scalar-relativistic LDA gives the platinum–mercury neutral-atom pair in isolation (lowest-lying state found, classical elastic scattering, repulsive part of the interaction, vs. relative kinetic energy) (remark: not checked against measurements) a momentum-transfer cross section (at 100 eV) of 5.88 Å², a momentum-transfer cross section (at 300 eV) of 3.94 Å², a momentum-transfer cross section (at 1000 eV) of 2.33 Å² and a momentum-transfer cross section (at 3000 eV) of 1.36 Å².